Simulation summary

Formula, Case, Functional, Remark, Result
H-covered Si(001)-2×1, "reaction SiH3(g) + H* → SiH4(g) (abstraction by a radical) at a surface Si atom, 2.36 nm² cell", r2SCAN+rVV10, not checked against measurements, "adsorption energy before reaction (negative if bound) -0.20 eV; reaction energy (from the separated reactants to the separated products) -0.49 eV; reaction energy (from the separated reactants to the adsorbed products, before desorption) -0.71 eV; desorption energy of the gaseous product 0.22 eV"
α-quartz SiO2(0001) slab at a geminal hydroxyl coverage of 9.7 OH/nm², "etch step (*O)2SiF2 + CHF3(g) → (*O)SiF3 + *OCHF2 (CHF3 breaking the Si-O back bond), 1.44 nm² cell", RPBE//r2SCAN+rVV10, not checked against measurements, "adsorption energy before reaction (negative if bound) 0.02 eV; reaction energy (from the separated reactants to the product) 2.85 eV; reaction energy (from the separated reactants to the product, at the best site found) 2.12 eV"